crystal  symmetry  theory  energy of mixing from CsH2PO4 and CsH2AsO4 in the Fdd2 structure [meV/atom]
Cs2H4AsPO8  No. 5  hybrid DFT (HSE06)  0.687